DFT results

bare Al(111), ordered monolayer of the carboxylic acid C12H22O2 (R-COOH → RCOO* + ½ H2, R = undec-10-enyl)
functional: BEEF-vdW on rev-vdW-DF2 geometries
remark: this kind of calculation missed its lab check
grafting density σ with minimum energy per molecule (σ = 3.63, 4.15 or 4.84): 4.15 molecules/nm²

clean GaN(10-10) surface, ordered monolayer of the carboxylic acid C7H5F9O2 (R-COOH → RCOO* + H*, R = 1H,1H,2H,2H-perfluorohexyl, H* on a surface anion)
functional: BEEF-vdW on rev-vdW-DF2 geometries
remark: this kind of calculation missed its lab check
grafting density σ with minimum energy per molecule (σ = 2.03, 2.43 or 3.04): 3.04 molecules/nm²

clean Co(0001), ordered monolayer of the carboxylic acid C12H24O3 (R-COOH → RCOO* + ½ H2, R = 11-hydroxyundecyl)
functional: BEEF-vdW on rev-vdW-DF2 geometries
remark: this kind of calculation missed its lab check
grafting density σ with minimum energy per molecule (σ = 3.81, 4.76 or 5.44): 4.76 molecules/nm²

clean Re(0001), ordered monolayer of the thiol C4H10S (R-SH → RS* + ½ H2, R = butyl)
functional: BEEF-vdW on rev-vdW-DF2 geometries
remark: this kind of calculation missed its lab check
grafting density σ with minimum energy per molecule (σ = 3.81, 4.36 or 5.08): 3.81 molecules/nm²

clean NiAl(110) surface, ordered monolayer of the carboxylic acid C8H8O2 (R-COOH → RCOO* + ½ H2, R = benzyl)
functional: BEEF-vdW on rev-vdW-DF2 geometries
remark: this kind of calculation missed its lab check
most favorable packing density by energy per molecule (3.46 or 4.33): 3.46 molecules/nm²

bare wurtzite ZnO(10-10), ordered monolayer of the carboxylic acid C3H6O2 (R-COOH → RCOO* + H*, R = ethyl, H* on a surface anion)
functional: rev-vdW-DF2
remark: this kind of calculation missed its lab check
grafting density σ with minimum energy per molecule (σ = 2.98, 3.98 or 4.47): 2.98 molecules/nm²

clean Ru(0001), ordered monolayer of the phosphonic acid C7H9O3P (R-PO(OH)2 → RPO3H* + ½ H2, R = benzyl)
functional: rev-vdW-DF2
remark: this kind of calculation missed its lab check
grafting density σ with minimum energy per molecule (σ = 3.17, 3.97 or 4.54): 3.97 molecules/nm²

bare tetragonal SrTiO3(001), TiO2-ended, ordered monolayer of the phosphonic acid C6H7O3P (R-PO(OH)2 → RPO3H* + H*, R = phenyl, H* on a surface anion)
functional: rev-vdW-DF2
remark: this kind of calculation missed its lab check; at one density or more, not every molecule is bonded to the surface; at one density or more, protons moved, so the layer isn't quite the equation's product
grafting density σ with minimum energy per molecule (σ = 2.2, 3.3 or 4.95): 3.30 molecules/nm²

bare CoSi2(111), ending in a Si-Co-Si trilayer, ordered monolayer of the thiol C8H18S (R-SH → RS* + ½ H2, R = octyl)
functional: r²SCAN+rVV10 on rev-vdW-DF2 geometries
remark: this kind of calculation missed its lab check
grafting density σ with minimum energy per molecule (σ = 3.28, 4.1 or 5.47): 3.28 molecules/nm²